{"compound": "C16H16Br2O4S2", "space_group": "C2/c, No. 15", "method": "HSE06 hybrid DFT", "calculated band gap [eV]": 4.64}